{"compound": "KSSeTl", "space_group": "Ima2", "system": "+0.75% uniaxial strain parallel to [010]", "method": "HISS+SOC", "theoretical band gap [eV]": 2.4}
{"compound": "Cu2AlGaI8 (copper aluminum gallium iodide)", "space_group": "C2", "method": "LDA", "remark": "doubtful", "hole effective mass mh* harmonically averaged over directions [m0]": 1.557}
{"compound": "CdS4Se2Zn5", "space_group": "P3m1", "method": "PBEsol", "effective mass of electrons [m0]": 0.13}
{"compound": "zinc sulfide (ZnS)", "space_group": "P3m1", "method": "r2SCAN+D3(BJ)", "average high-frequency dielectric constant": 5.408, "isotropically averaged refractive index n(λ → ∞)": 2.326, "ne − no": 0.011, "measured": "ZnS (F-43m): refractive index = 2.26 (infrared ATR material); ZnS (phase not stated): electronic permittivity = 5.13 (single crystal, square of refractive index extrapolated to long wavelength, prism refraction); ZnS (wurtzite, P63mc): size of the birefringence = 0.004 (single crystal, at 1400 nm)"}
{"compound": "Ca2HfS4 (calcium hafnium sulfide)", "space_group": "I4/mmm", "method": "PBEsol", "mean atomic volume [A^3/atom]": 24}
{"compound": "ZnSiN2", "space_group": "R3m", "method": "PBEsol on HSE06 bands with spin–orbit coupling", "orientation-averaged electron mobility at 300 K [cm² V⁻¹ s⁻¹]": 790.4, "ab-plane electron mobility μe at T = 300 K [cm² V⁻¹ s⁻¹]": 930.8, "c-axis electron mobility at 300 K [cm² V⁻¹ s⁻¹]": 509.7, "orientation-averaged mobility of holes at 300 K [cm² V⁻¹ s⁻¹]": 49.57, "in-plane (ab) hole mobility at 300 K [cm² V⁻¹ s⁻¹]": 68.76, "hole mobility along the c axis at 300 K [cm² V⁻¹ s⁻¹]": 11.19}
{"compound": "Al2CaSSe3", "space_group": "Ccc2", "method": "r2SCAN", "ΔHf [eV per atom]": -1.5}
{"compound": "NaAg2TlCl6 (sodium silver thallium chloride)", "space_group": "R3", "method": "evGW0@r2SCAN", "theoretical band gap [eV]": 2.8}
{"compound": "MgZnS2 (magnesium zinc sulfide)", "space_group": "P-4m2", "method": "OFR2", "mean atomic volume [A^3/atom]": 21}
{"compound": "CaRu2Al3 intermetallic", "space_group": "P4/mmm", "method": "LDA", "mean atomic volume [A^3/atom]": 16}
{"compound": "RbKNaAs (rubidium potassium sodium arsenide)", "space_group": "P63mc", "method": "HSE06", "mean atomic volume [A^3/atom]": 35}
{"compound": "TiVO4 (titanium vanadium oxide)", "space_group": "Pnc2", "method": "HSE06", "maximum atom-resolved spin moment [μB]": 0.864}